Relaxed structures from a DFT study of BH3 adsorbed on Mo(321) precovered with 16.2 B per nm²

They can include metastable forms and reference structures, such as a clean host or a free molecule. Learned potentials proposed many of the starting structures, and made any amorphous part.

A slab (B19H3Mo66), relaxed in rev-vdW-DF2 with the first 30 atoms held:
88
Lattice="9.9571 0 0 -1.9914 11.1768 0 0 0 25" pbc="T T F"
Mo 0 0 6
Mo 7.966 1.863 6
Mo 5.974 3.726 6
Mo 3.983 5.588 6
Mo 1.991 7.451 6
Mo 0 9.314 6
Mo 2.987 0.532 6.841
Mo 0.996 2.395 6.841
Mo 8.961 4.258 6.841
Mo 6.97 6.121 6.841
Mo 4.978 7.983 6.841
Mo 2.987 9.846 6.841
Mo 5.974 1.065 7.683
Mo 3.983 2.927 7.683
Mo 1.991 4.79 7.683
Mo 0 6.653 7.683
Mo 7.966 8.516 7.683
Mo 5.974 10.379 7.683
Mo 8.961 1.597 8.525
Mo 6.97 3.46 8.525
Mo 4.978 5.322 8.525
Mo 2.987 7.185 8.525
Mo 0.996 9.048 8.525
Mo -0.996 10.911 8.525
Mo 3.983 0.266 9.366
Mo 1.991 2.129 9.366
Mo 0 3.992 9.366
Mo 7.966 5.854 9.366
Mo 5.974 7.717 9.366
Mo 3.983 9.58 9.366
Mo 6.961 0.816 10.182
Mo 4.986 2.659 10.188
Mo 2.983 4.508 10.174
Mo 1.001 6.371 10.184
Mo -0.981 8.256 10.208
Mo 6.989 10.135 10.222
Mo 6.011 5.054 11.048
Mo 4.028 6.927 10.994
Mo 0.005 1.325 11.076
Mo 7.956 3.171 11.067
Mo 2.018 8.779 11.078
Mo 0.008 10.62 11.118
Mo 2.984 1.832 11.846
Mo 4.99 9.36 11.848
Mo 8.965 5.551 11.91
Mo 7.052 7.499 11.858
Mo 2.98 11.163 11.921
Mo 1.008 3.655 12.007
Mo 2.037 6.042 12.62
Mo 3.973 4.251 12.679
Mo 0.085 7.865 12.731
Mo 7.963 0.447 12.752
Mo 5.923 2.376 12.762
Mo 8.074 9.726 12.847
Mo 5.039 6.816 13.398
Mo 0.771 1.145 13.637
Mo 8.63 3.014 13.604
Mo 6.778 4.959 13.636
Mo 2.989 8.43 13.595
Mo 0.953 10.403 13.774
Mo 3.643 1.754 14.33
Mo -0.03 5.278 14.283
Mo 7.912 7.214 14.421
Mo 5.832 9.156 14.377
Mo 3.706 11.006 14.358
B 0.623 3.187 14.61
B 3.366 6.377 14.73
B 8.858 1.23 14.846
B 7.218 1.567 14.798
B 5.083 3.581 14.796
Mo 2.507 4.286 14.849
B 4.594 5.198 14.77
B 1.699 6.8 14.838
B -0.44 8.866 14.819
B 7.374 10.834 14.814
B 6.774 3.18 14.877
B 1.213 8.492 14.865
B 5.618 1.999 15.147
B 7.747 0.017 15.172
B 0.088 7.272 15.162
B -0.882 10.531 15.171
B 7.922 9.302 15.346
B 2.145 0.617 15.401
B 1.821 2.256 15.365
H 7.204 6.993 16.238
H 5.649 8.387 16.168
B 6.915 8.238 16.329
H 7.189 8.603 17.446

A slab (B19H3Mo66), relaxed in rev-vdW-DF2 with the first 30 atoms held:
88
Lattice="9.9571 0 0 -1.9914 11.1768 0 0 0 25" pbc="T T F"
Mo 0 0 6
Mo 7.966 1.863 6
Mo 5.974 3.726 6
Mo 3.983 5.588 6
Mo 1.991 7.451 6
Mo 0 9.314 6
Mo 2.987 0.532 6.841
Mo 0.996 2.395 6.841
Mo 8.961 4.258 6.841
Mo 6.97 6.121 6.841
Mo 4.978 7.983 6.841
Mo 2.987 9.846 6.841
Mo 5.974 1.065 7.683
Mo 3.983 2.927 7.683
Mo 1.991 4.79 7.683
Mo 0 6.653 7.683
Mo 7.966 8.516 7.683
Mo 5.974 10.379 7.683
Mo 8.961 1.597 8.525
Mo 6.97 3.46 8.525
Mo 4.978 5.322 8.525
Mo 2.987 7.185 8.525
Mo 0.996 9.048 8.525
Mo -0.996 10.911 8.525
Mo 3.983 0.266 9.366
Mo 1.991 2.129 9.366
Mo 0 3.992 9.366
Mo 7.966 5.854 9.366
Mo 5.974 7.717 9.366
Mo 3.983 9.58 9.366
Mo 6.958 0.816 10.194
Mo 4.978 2.661 10.211
Mo 3.001 4.509 10.182
Mo 1.006 6.387 10.181
Mo -0.965 8.257 10.203
Mo 6.994 10.13 10.219
Mo 0.008 1.308 11.047
Mo 4.027 6.928 11.002
Mo 7.955 3.178 11.1
Mo 5.994 5.049 11.077
Mo 2.037 8.768 11.098
Mo 0.036 10.627 11.107
Mo 0.961 3.673 11.817
Mo 2.975 1.859 11.9
Mo -0.98 5.557 11.903
Mo 7.065 7.483 11.858
Mo 5.009 9.364 11.879
Mo 2.993 11.172 11.944
Mo 7.976 0.477 12.748
Mo 2.052 6.01 12.672
Mo 0.087 7.866 12.747
Mo 5.956 2.388 12.783
Mo 3.907 4.248 12.757
Mo 8.082 9.758 12.781
Mo 5.073 6.814 13.409
Mo 0.795 1.135 13.596
Mo 8.756 3.052 13.625
Mo 3.016 8.428 13.613
Mo 6.807 4.948 13.656
B 1.772 3.217 13.848
Mo 0.969 10.41 13.791
Mo 0.082 5.244 14.269
Mo 5.881 9.162 14.33
Mo 3.65 1.794 14.381
Mo 7.973 7.23 14.352
Mo 3.72 11.028 14.387
B 8.915 1.23 14.843
B 7.267 1.578 14.815
B 5.142 3.596 14.807
B 4.655 5.211 14.824
B 3.433 6.375 14.767
B 7.397 10.811 14.819
B 6.842 3.185 14.888
B 1.782 6.807 14.895
B 1.245 8.481 14.887
B -0.411 8.848 14.869
B 7.78 0.021 15.168
B 5.661 2.014 15.167
B 0.122 7.244 15.163
B 7.928 9.267 15.239
B -0.869 10.518 15.164
B 2.114 0.628 15.424
Mo 2.561 4.396 15.429
B 1.796 2.273 15.457
H 0.981 4.439 16.422
B 1.52 3.263 16.905
H 2.669 3.778 17.26
H 0.862 2.86 17.817

A slab (B19H3Mo66), relaxed in rev-vdW-DF2 with the first 30 atoms held:
88
Lattice="9.9571 0 0 -1.9914 11.1768 0 0 0 25" pbc="T T F"
Mo 0 0 6
Mo 7.966 1.863 6
Mo 5.974 3.726 6
Mo 3.983 5.588 6
Mo 1.991 7.451 6
Mo 0 9.314 6
Mo 2.987 0.532 6.841
Mo 0.996 2.395 6.841
Mo 8.961 4.258 6.841
Mo 6.97 6.121 6.841
Mo 4.978 7.983 6.841
Mo 2.987 9.846 6.841
Mo 5.974 1.065 7.683
Mo 3.983 2.927 7.683
Mo 1.991 4.79 7.683
Mo 0 6.653 7.683
Mo 7.966 8.516 7.683
Mo 5.974 10.379 7.683
Mo 8.961 1.597 8.525
Mo 6.97 3.46 8.525
Mo 4.978 5.322 8.525
Mo 2.987 7.185 8.525
Mo 0.996 9.048 8.525
Mo -0.996 10.911 8.525
Mo 3.983 0.266 9.366
Mo 1.991 2.129 9.366
Mo 0 3.992 9.366
Mo 7.966 5.854 9.366
Mo 5.974 7.717 9.366
Mo 3.983 9.58 9.366
Mo 6.964 0.8 10.204
Mo 4.989 2.652 10.188
Mo 2.984 4.506 10.18
Mo 0.993 6.37 10.175
Mo -0.972 8.258 10.199
Mo 6.983 10.134 10.225
Mo 6.009 5.045 11.026
Mo 4.011 6.935 10.954
Mo -0.001 1.321 11.084
Mo 7.956 3.161 11.084
Mo 2.025 8.781 11.076
Mo 0.009 10.626 11.11
Mo 2.984 1.834 11.853
Mo -0.984 5.555 11.906
Mo 7.069 7.493 11.851
Mo 5.018 9.329 11.919
Mo 2.987 11.159 11.929
Mo 0.996 3.656 12.01
Mo 2.063 6.035 12.609
Mo 3.975 4.241 12.668
Mo 0.107 7.863 12.728
Mo 7.947 0.432 12.783
Mo 5.908 2.388 12.782
Mo 8.084 9.741 12.828
Mo 5.026 6.761 13.35
Mo 8.631 3.002 13.63
Mo 6.827 4.915 13.573
Mo 2.969 8.451 13.588
Mo 0.738 1.167 13.654
Mo 0.932 10.429 13.763
Mo 3.629 1.777 14.35
Mo -0.032 5.291 14.278
Mo 7.874 7.244 14.398
Mo 3.675 11.01 14.381
Mo 5.77 9.077 14.511
B 0.663 3.236 14.581
B 3.287 6.379 14.606
B 7.192 1.566 14.831
B 5.062 3.643 14.795
B 1.651 6.856 14.785
B 1.178 8.527 14.848
B -0.483 8.879 14.812
B 7.31 10.797 14.813
B 8.819 1.204 14.868
B 6.752 3.196 14.895
Mo 2.576 4.284 14.858
B 4.682 5.388 15.09
B 0.054 7.291 15.132
B -0.93 10.536 15.13
B 5.597 2.023 15.163
B 5.71 11.174 15.21
B 7.892 9.296 15.252
B 2.111 0.621 15.382
B 1.802 2.267 15.367
B 5.841 6.785 15.527
H 7.014 6.503 15.985
H 5.365 7.87 16.069
H 5.19 5.877 16.283

A slab (B19H3Mo66), relaxed in rev-vdW-DF2 with the first 30 atoms held:
88
Lattice="9.9571 0 0 -1.9914 11.1768 0 0 0 25" pbc="T T F"
Mo 0 0 6
Mo 7.966 1.863 6
Mo 5.974 3.726 6
Mo 3.983 5.588 6
Mo 1.991 7.451 6
Mo 0 9.314 6
Mo 2.987 0.532 6.841
Mo 0.996 2.395 6.841
Mo 8.961 4.258 6.841
Mo 6.97 6.121 6.841
Mo 4.978 7.983 6.841
Mo 2.987 9.846 6.841
Mo 5.974 1.065 7.683
Mo 3.983 2.927 7.683
Mo 1.991 4.79 7.683
Mo 0 6.653 7.683
Mo 7.966 8.516 7.683
Mo 5.974 10.379 7.683
Mo 8.961 1.597 8.525
Mo 6.97 3.46 8.525
Mo 4.978 5.322 8.525
Mo 2.987 7.185 8.525
Mo 0.996 9.048 8.525
Mo -0.996 10.911 8.525
Mo 3.983 0.266 9.366
Mo 1.991 2.129 9.366
Mo 0 3.992 9.366
Mo 7.966 5.854 9.366
Mo 5.974 7.717 9.366
Mo 3.983 9.58 9.366
Mo 6.961 0.808 10.191
Mo 4.987 2.655 10.188
Mo 2.976 4.505 10.165
Mo 1.001 6.371 10.194
Mo -0.977 8.25 10.211
Mo 6.991 10.133 10.217
Mo 5.999 5.055 11.023
Mo 4.026 6.929 11.001
Mo -0.001 1.328 11.069
Mo 7.953 3.177 11.056
Mo 2.022 8.783 11.081
Mo 0.012 10.614 11.117
Mo 2.983 1.826 11.839
Mo 8.965 5.554 11.905
Mo 7.058 7.479 11.862
Mo 5.009 9.35 11.877
Mo 2.978 11.157 11.922
Mo 1.003 3.679 12.049
Mo 2.062 6.05 12.606
Mo 7.952 0.464 12.741
Mo 3.987 4.245 12.667
Mo 5.914 2.369 12.762
Mo 0.079 7.827 12.781
Mo 8.07 9.743 12.81
Mo 5.045 6.818 13.424
Mo 0.777 1.142 13.619
Mo 8.624 2.988 13.567
Mo 6.769 4.939 13.596
Mo 2.991 8.434 13.607
Mo 0.948 10.399 13.771
Mo 3.642 1.743 14.319
Mo 5.855 9.159 14.337
Mo -0.089 5.265 14.364
Mo 3.707 11.007 14.366
B 0.641 3.181 14.541
Mo 7.902 7.226 14.503
B 3.36 6.389 14.739
B 8.852 1.225 14.834
B 7.218 1.583 14.814
B 5.053 3.573 14.776
Mo 2.496 4.293 14.827
B 4.571 5.19 14.767
B 1.686 6.79 14.83
B 7.365 10.821 14.822
B 6.762 3.209 14.894
B 1.214 8.497 14.871
B -0.451 8.861 14.862
B 7.74 0.014 15.177
B 5.614 2.01 15.157
B 0.1 7.291 15.166
B -0.894 10.531 15.156
B 1.819 2.258 15.345
B 7.9 9.295 15.27
B 2.134 0.618 15.39
B 7.919 5.181 15.773
H -0.817 4.843 16.05
H 7.601 6.423 16.151
H 7.375 4.592 16.685

A slab (B19H3Mo66), relaxed in rev-vdW-DF2 with the first 30 atoms held:
88
Lattice="9.9571 0 0 -1.9914 11.1768 0 0 0 25" pbc="T T F"
Mo 0 0 6
Mo 7.966 1.863 6
Mo 5.974 3.726 6
Mo 3.983 5.588 6
Mo 1.991 7.451 6
Mo 0 9.314 6
Mo 2.987 0.532 6.841
Mo 0.996 2.395 6.841
Mo 8.961 4.258 6.841
Mo 6.97 6.121 6.841
Mo 4.978 7.983 6.841
Mo 2.987 9.846 6.841
Mo 5.974 1.065 7.683
Mo 3.983 2.927 7.683
Mo 1.991 4.79 7.683
Mo 0 6.653 7.683
Mo 7.966 8.516 7.683
Mo 5.974 10.379 7.683
Mo 8.961 1.597 8.525
Mo 6.97 3.46 8.525
Mo 4.978 5.322 8.525
Mo 2.987 7.185 8.525
Mo 0.996 9.048 8.525
Mo -0.996 10.911 8.525
Mo 3.983 0.266 9.366
Mo 1.991 2.129 9.366
Mo 0 3.992 9.366
Mo 7.966 5.854 9.366
Mo 5.974 7.717 9.366
Mo 3.983 9.58 9.366
Mo 6.966 0.8 10.203
Mo 4.975 2.654 10.19
Mo 2.995 4.499 10.159
Mo 0.988 6.379 10.159
Mo -0.973 8.255 10.213
Mo 6.998 10.131 10.226
Mo 7.945 3.169 11.042
Mo 4.032 6.936 10.996
Mo 0.015 1.326 11.069
Mo 5.999 5.051 11.074
Mo 2.041 8.777 11.084
Mo 0.037 10.623 11.122
Mo 2.975 1.848 11.896
Mo 0.992 3.654 11.914
Mo 8.949 5.531 11.893
Mo 7.042 7.475 11.883
Mo 5.024 9.358 11.902
Mo 3.001 11.163 11.938
Mo 2.014 6.012 12.54
Mo 3.962 4.27 12.667
Mo 0.084 7.824 12.747
Mo 8.042 0.477 12.784
Mo 5.935 2.361 12.76
Mo 8.109 9.779 12.806
Mo 5.003 6.79 13.471
Mo 8.657 3.03 13.559
Mo 2.984 8.401 13.605
Mo 0.839 1.171 13.659
Mo 6.724 4.943 13.694
Mo 0.998 10.338 13.782
Mo -0.124 5.201 14.289
Mo 3.647 1.727 14.367
Mo 7.877 7.239 14.356
Mo 5.854 9.18 14.358
Mo 3.758 11.002 14.375
B 3.225 6.119 14.586
Mo 2.176 4.058 14.748
B 1.606 6.75 14.705
B 7.259 1.56 14.795
B 5.153 3.537 14.79
B 4.466 5.042 14.794
B 7.409 10.847 14.815
B 6.814 3.151 14.87
B 1.189 8.417 14.878
B -0.464 8.812 14.851
B 8.967 1.329 14.993
B -0.872 10.488 15.126
B 7.813 0.05 15.227
B 5.647 1.97 15.159
B 0.029 7.207 15.158
B 7.903 9.278 15.243
B 0.183 2.779 15.328
B 2.235 0.474 15.42
B 1.823 2.074 15.603
H -0.157 3.192 16.553
H 1.677 4.341 16.635
B 1.194 3.151 16.773
H 1.225 2.829 17.927
